DFT results

ZrBrCl2 (Amm2, no. 38) by rev-vdW-DF2 -> calculated band gap 0.00 eV
Mo3RuP2 (Pmc2_1, no. 26) by r2SCAN meta-GGA -> total magnetic moment per atom 0.00 μB per atom
Ni2Ge (Pnma, no. 62) by r²SCAN, from the optical spectrum -> ħω_p (Drude) 4.19 eV
TiNbSn (Pnma) by r2SCAN meta-GGA -> density 7.70 g/cm3, formation energy with respect to competing phases 13 meV atom⁻¹, cohesive energy of the solid 5.08 eV atom⁻¹, DOS(EF) 0.45 per eV per atom